Formula	Space group	Case	Method	Remark	Shortest B-P bond (at the B core) [Å]	Longest B-P bond (at the B core) [Å]	B-B bond length (at the B core) [Å]
BP	F-43m	90° Shockley partial, Burgers vector 1/6⟨112⟩, line along ⟨110⟩, glide plane (111), core structure: glide set, with the single-period reconstruction, dipole array with cores 16 Å apart	r2SCAN meta-GGA	not checked against measurements; the cell has little or no gap, so it may not be converged	1.90	2.06	1.88